DFT (PBEsol) gives K3InBr4 in I4/mmm, No. 139 (under biaxial strain of +3.6% in the (001) plane, other dimensions fixed) (remark: without LO-TO splitting) an ω_max(Γ) of 118 cm-1. r2SCAN meta-GGA gives MgZr3N in Pmmm, No. 47 (-3.6% [100] uniaxial strain, lateral dimensions fixed) a theoretical bandgap of 0.0 eV. PET-OMAD-S (machine-learned potential) gives Ti3Cu2 in I4/mmm a bulk modulus B_0 of 122 GPa. MACE-MPA-0+D3(BJ) (machine-learned potential) predicts that K2CuIrH6 in P-3m1, No. 164 has an average volume per atom of 13 Å3/atom. DFT (PBEsol) gives SnGe3S2Se2 in R3m, No. 160 an average volume per atom of 22 Å3/atom. WC predicts that CsRbPb2F6 in Pm, No. 6 has a heat of formation of -2.4 eV atom⁻¹. BLYP gives Co2SiGe2 in P-3m1, No. 164 (keeping the Co2GaGe2 lattice) an electronic DOS in a window of about ±0.2 eV centered on the Fermi energy of 0.721 states/eV per atom. r2SCAN meta-GGA predicts that Na2TlBiBr6 in R3, No. 146 has an ε_s of 11. HSE06 hybrid DFT predicts that Cd4BeTe5 in R3m, No. 160 has a theoretical bandgap of 1.7 eV. AFQMC predicts that NaCl-type magnesium telluride has an energy of cohesion of 2.989 eV atom⁻¹. In the lab, MgTe (phase not stated) shows a cohesive energy of 132 kcal/mol (four-coordinate structure). r2SCAN meta-GGA predicts that L12 Ni3Co in Pm-3m, No. 221 has an average volume per atom of 11 Å3/atom. HSE06+D3(BJ) gives ZrSe in P4/nmm, No. 129 a theoretical bandgap of 0.0 eV.